A sheet of WS2 was studied in HSE06@PBE, where its ionization energy equals 5.90 eV.